r2SCAN+U run on monoclinic MoMgSr2O6 (P21/c) finished: net magnetic moment μ = 0.00 μB/atom
r2SCAN meta-GGA run on ReP (Pnma) finished: ΔEf = -0.33 eV per atom
HSE06 hybrid DFT run on AuGeAs (R3m) finished: calculated VBM–CBM gap = 0.98 eV
r2SCAN+rVV10 run on rhombohedral Pt2RbS3 (R-3m) finished: net magnetic moment μ = 0.00 μB/atom
r2SCAN meta-GGA run on orthorhombic CdTlLiO3 (Imm2) finished: net magnetic moment μ = 0.00 μB/atom
r2SCAN+rVV10, from the Fermi surface run on hexagonal Rh2La2I (P63/mmc) finished: average Drude plasma frequency = 2.08 eV
r2SCAN+rVV10 run on orthorhombic Zn(NH3)CN2 (P212121) finished: calculated VBM–CBM gap = 3.52 eV
r2SCAN+rVV10 run on Ti2GaN (P63/mmc) finished: ΔEf = -1.37 eV per atom